Calculations on tetragonal MnMg2SbN [#123] with r²SCAN yield a lead of parallel spins over the best other order of -153 meV per magnetic atom.
With r2SCAN+U, we obtain for monoclinic VLi2O3 [#12] a lead of parallel spins over the best other order of -13 meV per magnetic atom.
With r2SCAN+rVV10, we obtain for orthorhombic Cr2Se2IBr [#47] a lead of parallel spins over the best other order of 1 meV per magnetic atom.